Simulation summary

ScIn₃N₄ (Pm3̄m, no. 221), -4.5% biaxial strain parallel to (001), zero out-of-plane strain by DFT-PBEsol -> computed smallest valence-to-conduction band gap at the same k-point 1.590 eV